formula  case  method  remark  result
gaseous GeN  name: germanium mononitride  ωB97X-D3(BJ)  -  ZPE correction 0.057 eV; ω_harm 917 1/cm
gaseous Mo(EtCp)(NO)  name: (ethylcyclopentadienyl)(nitrosyl)molybdenum  ωB97X-D3(BJ)  a ground state's spin is unsure  ZPE correction 4.059 eV